DFT results

The band of the rock of CH3 bonded to N (the highest in wavenumber of 3 such; 3 modes per cell) at the reacting site after the step N-H* + Hf(NMe2)4 → N-Hf(NMe2)3* + HNMe2 on β-Si3N4(10-10) (NH2: 4.5 nm⁻², NH: 4.5 nm⁻²) (1.3 nm² surface cell) was studied in r2SCAN+rVV10 (remark: not checked against measurements; the product may have lower forms), where its surface-normal component of the infrared intensity per cell equals 22 km/mol.

Within GGA-PBEsol, the band of the Al-N stretch of NH bonded to Al and Hf (one mode per cell) at the reacting site after the step N-H* + Hf(NMe2)4 → N-Hf(NMe2)3* + HNMe2 on AlN(10-10) with NH2 and H coadsorbed one per site on all first-layer Al and N atoms respectively (0.9 nm² surface cell) (remark: not checked against measurements; the product may have lower forms) is found to have a surface-normal component of the infrared intensity per cell of 3.3 km/mol.